Within LDA, a rock-salt MgO supercell with 4 of its 16 Mg atoms replaced by Be (0% biaxially strained (111) film modeled by one SQS, P1 space group, pseudocubic axes ordered a ≤ b ≤ c) (remark: not checked against measurements; for one orientation of the dopants; includes local shifts around the defects) is found to have a mean polar off-centring of magnesium along the a axis of 0.043 Å, a mean Mg polar displacement along the b axis of 0.047 Å, a mean polar displacement Δ_Mg along c of 0.068 Å and a P_ion (formal charges) of 49.7 μC/cm2.
Within PBEsol, a (110) MgO/BeO superlattice in the rock-salt structure (3 and 1 cation planes in turn, stress-free, space group Pm, pseudocubic axes a ≤ b) (remark: not checked against measurements) is found to have a mean polar off-centring of magnesium along the a axis of 0.030 Å, a mean Mg polar displacement along the b axis of 0.030 Å, a mean polar displacement Δ_Mg along c of 0.121 Å and a P_ion (formal charges) of 53.7 μC/cm2.
Within PBEsol, a (001) MgO/BeO superlattice in the rock-salt structure (2 and 1 cation planes in turn, stress-free, space group Cc, pseudocubic axes a ≤ b) (remark: not checked against measurements; the rock-salt cell is probably only metastable; functionals give different forms of the rock-salt cell; functionals give different space groups) is found to have a mean polar off-centring of magnesium along the a axis of 0.000 Å, a mean Mg polar displacement along the b axis of 0.096 Å, a mean polar displacement Δ_Mg along c of 0.131 Å and a P_ion (formal charges) of 53.1 μC/cm2.
Within PBEsol, a rock-salt MgO supercell with 1 of its 16 Mg atoms replaced by Be (+1% biaxial strain in the (001) film plane, Cm symmetry, axes of the pseudocubic cell with a ≤ b) (remark: not checked against measurements; includes local shifts around the defects) is found to have a mean polar off-centring of magnesium along the a axis of 0.020 Å, a mean Mg polar displacement along the b axis of 0.020 Å, a mean polar displacement Δ_Mg along c of 0.016 Å and a P_ion (formal charges) of 11.6 μC/cm2.
a rock-salt MgO supercell with 8 of its 16 Mg atoms replaced by Be (single SQS, zero stress, space group P1, pseudocubic axes with a ≤ b ≤ c) was studied in LDA (remark: not checked against measurements; the rock-salt cell is probably only metastable; includes local shifts around the defects), where its mean polar off-centring of magnesium along the a axis equals 0.041 Å, its mean Mg polar displacement along the b axis equals 0.001 Å, its mean polar displacement Δ_Mg along c equals 0.090 Å and its P_ion (formal charges) equals 70.3 μC/cm2.
rock-salt MgO with 2 Be for Mg in 16 formula units (one quasi-random cell, (001) film at 0% biaxial strain, space group Cm, pseudocubic axes a ≤ b) was studied in LDA (remark: not checked against measurements; includes local shifts around the defects), where its mean polar off-centring of magnesium along the a axis equals 0.025 Å, its mean Mg polar displacement along the b axis equals 0.010 Å, its mean polar displacement Δ_Mg along c equals 0.025 Å and its P_ion (formal charges) equals 18.8 μC/cm2.
Within PBEsol, a (110) MgO/BeO superlattice in the rock-salt structure (period of 2 + 2 cation layers, stress-free P1 structure, a ≤ b in pseudocubic notation) (remark: not checked against measurements; the rock-salt cell is probably only metastable) is found to have a mean polar off-centring of magnesium along the a axis of 0.004 Å, a mean Mg polar displacement along the b axis of 0.003 Å, a mean polar displacement Δ_Mg along c of 0.120 Å and a P_ion (formal charges) of 89.5 μC/cm2.
Within LDA, a rock-salt MgO supercell with 4 of its 16 Mg atoms replaced by Be (one quasi-random cell, (111) film clamped to the lattice of VN, space group P1, pseudocubic axes a ≤ b ≤ c) (remark: not checked against measurements; for one orientation of the dopants; includes local shifts around the defects) is found to have a mean polar off-centring of magnesium along the a axis of 0.028 Å, a mean Mg polar displacement along the b axis of 0.038 Å, a mean polar displacement Δ_Mg along c of 0.016 Å and a P_ion (formal charges) of 35.3 μC/cm2.